Simulation summary

* tetragonal RuCo2Cu in #123, neutral Co-site vacancy, 32-atom supercell: PBEsol DOS within ~0.4 eV of EF 1.208 states/eV per atom, DOS spin polarization near EF -27.33 %, net spin magnetization integrated over the cell 34.76 Bohr magnetons, maximum atom-resolved spin moment 1.724 Bohr magnetons
* orthorhombic GaB4P4Sb in #44: r2SCAN lattice constant a 3.412 angstrom, lattice constant b 3.415 angstrom, lattice parameter c 24.74 angstrom